crystal; symmetry; system; theory; calculated largest eigenvalue gap in the neighborhood of the Fermi level [eV]; calculated energy gap between occupied and unoccupied states [eV]
Al7As6Sb; Cm, No. 8; Zn_Al defect (site 5 of 7), 1 out of 21; GGA-PBEsol; 0.911; 0.000
In3Ga2Al2As7; I-4m2, No. 119; Si_Al defect, 1 out of 4; HSE; 0.742; 0.000
Ba3SSe2; P-3m1; -; CAM-B3LYP; 5.779; 5.779
Ga6AlP4As3; Imm2; Sn substituting for Ga (site 6 of 6), 1 in 12; HSE; 1.449; 0.000